First-principles data

HLE17 run on monoclinic Ca2CrPO7 [#8], neutral oxygen vacancy (V_{O}) (site 2 of 5), 33-atom supercell finished: total spin magnetic moment of the cell = 2.994 μ_B, maximum local spin moment = 1.426 μ_B
r2SCAN0 run on orthorhombic strontium titanate (SrTiO3) [#74], nitrogen atom occupying an oxygen lattice site (N_{O}) (5-fold site), dopant: N, 16.7% (remark: doubtful) finished: total spin magnetic moment of the cell = 1 μ_B
r2SCAN+rVV10 run on monoclinic CuH6N2Br [#15], lead atom occupying a copper lattice site (Pb_{Cu}), 1 out of 4 finished: total spin magnetic moment of the cell = 1 μ_B, maximum local spin moment = 0.183 μ_B
BEEF-vdW run on monoclinic lanthanum cobalt nitride LaCoN3 [#12], iron atom occupying a cobalt lattice site (Fe_{Co}), dopant: Fe, 12.5% finished: total spin magnetic moment of the cell = 0.998 μ_B, maximum local spin moment = 1.097 μ_B
MS1 run on L12 CrPt3 [#221], hafnium atom occupying a platinum lattice site (Hf_{Pt}), 1 out of 24 (remark: doubtful) finished: total spin magnetic moment of the cell = 23.98 μ_B
PBEsol run on triclinic CsPH [#1], neutral hydrogen vacancy (V_{H}) (3-fold site), 36-atom supercell finished: total spin magnetic moment of the cell = 1 μ_B, maximum local spin moment = 0.214 μ_B
PBEsol run on triclinic HgCoC4N4Se4 [#1], sulfur atom occupying a nitrogen lattice site (S_{N}), 1 out of 8 (remark: doubtful: the cell isn't fully relaxed) finished: total spin magnetic moment of the cell = 5 μ_B, maximum local spin moment = 2.243 μ_B
PBEsol run on zircon-type bismuth vanadate, cobalt atom occupying a vanadium lattice site (Co_{V}), 1 out of 6 (remark: doubtful: the moment doesn't fit the electron count, so bands are partly filled on this k-mesh) finished: total spin magnetic moment of the cell = 3.333 μ_B, maximum local spin moment = 1.923 μ_B
HISS run on VSnS4 [P2/c], neutral S-on-Sn antisite, 24-atom cell finished: total spin magnetic moment of the cell = 4 μ_B, maximum local spin moment = 1.727 μ_B
WC run on Sr3CaO4 [Cmmm], P substituting for O (next to 2 Ca and 4 Sr), 1 in 16 finished: total spin magnetic moment of the cell = 1 μ_B, maximum local spin moment = 0.554 μ_B
r2SCAN run on Cu4Ga3AlO8 [P-3m1], N substituting for O (site 1 of 4), 3.12% N finished: total spin magnetic moment of the cell = 1 μ_B, maximum local spin moment = 0.174 μ_B
PBEsol run on tetragonal intermetallic PtPdNi2 [#123], neutral palladium vacancy (V_{Pd}), 32-atom supercell (remark: doubtful) finished: total spin magnetic moment of the cell = 16.58 μ_B
WC run on rhombohedral lithium lanthanum iron oxide LiLa2FeO6 [#148], lead atom occupying an iron lattice site (Pb_{Fe}), 1 out of 4 (remark: not the ground state) finished: total spin magnetic moment of the cell = 10 μ_B, maximum local spin moment = 2.293 μ_B
mTASK run on monoclinic cesium silver chloride Cs2AgCl7 [#12], neutral chlorine vacancy (V_{Cl}) (2-fold site), 30-atom supercell finished: total spin magnetic moment of the cell = 1.004 μ_B, maximum local spin moment = 0.248 μ_B
r2SCAN run on Ba3CaRu2O9 [P63/mmc], neutral O vacancy (next to 2 Ru), 30-atom cell (remark: not the ground state; doubtful: the cells may be in different spin or electronic states, so their differences needn't come from the stated change) finished: total spin magnetic moment of the cell = 10 μ_B, maximum local spin moment = 1.649 μ_B
PBEsol run on orthorhombic Mg4STe3 [#25], phosphorus atom occupying a sulfur lattice site (P_{S}), 1 out of 4 finished: total spin magnetic moment of the cell = 1 μ_B, maximum local spin moment = 0.396 μ_B
r2SCAN run on hexagonal Mo3VS6Se2 [#187], antimony atom occupying a molybdenum lattice site (Sb_{Mo}) (site 2 of 2), 1 out of 9 (remark: doubtful: the moment doesn't fit the electron count, so bands are partly filled on this k-mesh) finished: total spin magnetic moment of the cell = 3.307 μ_B, maximum local spin moment = 1.065 μ_B
BEEF-vdW run on trigonal lead zinc sulfide PbZnS2 [#156], neutral lead vacancy (V_{Pb}) (3-fold site), 32-atom supercell (remark: doubtful: the moment doesn't fit the electron count, so bands are partly filled on this k-mesh) finished: total spin magnetic moment of the cell = 1.882 μ_B, maximum local spin moment = 0.327 μ_B
r2SCAN run on AgH3NBr [P21/m], Pb substituting for Ag, 1 in 8 finished: total spin magnetic moment of the cell = 1 μ_B, maximum local spin moment = 0.178 μ_B
LDA run on SeO2 [P212121], In substituting for Se, 1 in 8 finished: total spin magnetic moment of the cell = 1 μ_B, maximum local spin moment = 0.239 μ_B
r2SCAN run on K2Li2SSe [P4mm], P substituting for S, 1 in 4 finished: total spin magnetic moment of the cell = 1 μ_B, maximum local spin moment = 0.508 μ_B
r2SCAN run on cubic bismuth orthosilicate (Bi4Si3O12) [#220], cadmium atom occupying a silicon lattice site (Cd_{Si}), 1 out of 6 finished: total spin magnetic moment of the cell = 2 μ_B, maximum local spin moment = 0.136 μ_B
vdW-DF-C09 run on rhombohedral scandium cadmium indium oxide ScCd3InO6 [#160], gold atom occupying a cadmium lattice site (Au_{Cd}) (site 2 of 3), 1 out of 12 (remark: doubtful) finished: total spin magnetic moment of the cell = 0.346 μ_B, maximum local spin moment = 0.117 μ_B
mBEEF run on triclinic K3H2GeNO3 [#2], antimony atom occupying a germanium lattice site (Sb_{Ge}), 1 out of 4 finished: total spin magnetic moment of the cell = 1 μ_B, maximum local spin moment = 0.252 μ_B
PBEsol run on hexagonal barium nickelate (BaNiO3) [#186], tungsten atom occupying a nickel lattice site (W_{Ni}), 1 out of 6 finished: total spin magnetic moment of the cell = 2 μ_B, maximum local spin moment = 1.353 μ_B
r2SCAN+D4 run on beta-NaFeO2-type magnesium silicon nitride, selenium atom occupying a nitrogen lattice site (Se_{N}) (site 2 of 2), dopant: Se, 6.25% finished: total spin magnetic moment of the cell = 1 μ_B, maximum local spin moment = 0.129 μ_B
PBEsol run on 2H-tungsten ditelluride [#194], titanium atom occupying a tungsten lattice site (Ti_{W}), dopant: Ti, 12.5% (remark: doubtful) finished: total spin magnetic moment of the cell = 0.000 μ_B, maximum local spin moment = 0.000 μ_B
LDA run on MgHg2ZnS4 [R3m], Au substituting for Zn, 1 in 4 (remark: doubtful: the moment doesn't fit the electron count, so bands are partly filled on this k-mesh) finished: total spin magnetic moment of the cell = 0.555 μ_B, maximum local spin moment = 0.141 μ_B
MGGAC run on rhombohedral gallium aluminum arsenide GaAl3As4 [#160], neutral arsenic vacancy (V_{As}) (site 6 of 8), 48-atom supercell (remark: doubtful) finished: total spin magnetic moment of the cell = 1.007 μ_B, maximum local spin moment = 0.098 μ_B
r2SCAN run on In3Ga2Al3P8 [Cm], Hg substituting for Ga (site 1 of 2), 1 in 4 (remark: doubtful: the moment doesn't fit the electron count, so bands are partly filled on this k-mesh) finished: total spin magnetic moment of the cell = 0.529 μ_B, maximum local spin moment = 0.135 μ_B
optPBE-vdW run on gallium antimonide (GaSb), silver atom occupying a gallium lattice site (Ag_{Ga}), dopant: Ag, 3.7% (remark: doubtful) finished: total spin magnetic moment of the cell = 0.462 μ_B, maximum local spin moment = 0.031 μ_B
HSEsol run on rhombohedral tantalum disulfide (TaS2) [#166], ruthenium atom occupying a tantalum lattice site (Ru_{Ta}), dopant: Ru, 25% finished: total spin magnetic moment of the cell = 0.525 μ_B, maximum local spin moment = 1.351 μ_B